Computed values

* InGaZnO$_{4}$ quenched into the amorphous state at 270 K ps⁻¹, Zn atom (bonded to 3 O; to 4 O without the defect; 1.91 Å from the defect) at an O vacancy holding one H (charge +1; as H on metal; the missing O was bonded to 1 In and 3 Zn; nearest metals Zn at 1.9 Å, Zn at 2.3 Å, In at 2.6 Å, Zn at 2.9 Å and Ga at 3.2 Å): LAK on r2SCAN geometries (remark: such values missed their lab check; a learned potential made the glass; includes a lasting rearrangement of the glass) quadrupole coupling C_Q of ⁶⁷Zn 51.2 MHz